Simulation summary

Q: What does r²SCAN+rVV10 give for an N atom (in C5H16NSi2; bonded to H and 2 Si, and to Al of the surface) of reacted SiMe3(NHSiMe3) (split into C5H16NSi2 (on Al and N) and CH3 (on Al)) on bare AlN(10-10) surface (adsorbate coverage of 0.59 per nm²) (remark: other products may be lower)?
A: The nitrogen–hydrogen bond length is 1.02 Å, the shortest N-Si bond distance is 1.83 Å, the largest bond length d(N–Si) is 1.85 Å, the N–Al bond length to the surface is 1.99 Å and the vertical position with respect to the top non-H surface atom prior to adsorption is 1.8 Å.

Task: estimate the PBEsol at r²SCAN's lattice result for N on O's site next to interstitial H in alpha-SnO (space group P4/nmm) (charge 0, C1 but nearly Cs symmetry).
Answer: bond length r(N–H) in the defect centre 1.038 Å

Task: estimate the r²SCAN+rVV10 result for an N atom (in C2H10N3Si; bonded to H, N and Si) of the adsorbed product of the step N-SiH(NMe2)2* + N2H4 → N-SiH(NMe2)(NHNH2)* + HNMe2 (earlier: SiH(NMe2)3 binds at N-H and loses NMe2 as HNMe2) on β-Si3N4(0001) slab terminated by 6.0 NH2 and 6.0 NH per square nanometer of surface (adsorbate coverage of 0.67 per nm²) (remark: the product may have lower forms).
Answer: nitrogen–hydrogen bond length 1.01 Å, N–N bond length 1.44 Å, nitrogen–silicon bond length 1.73 Å and vertical position with respect to the top non-H surface atom prior to adsorption 1.9 Å